- ordered Hf0.25Ti0.5Zr0.25O2 (space group Imm2): HSE06 calculated E_g (direct) 4.165 eV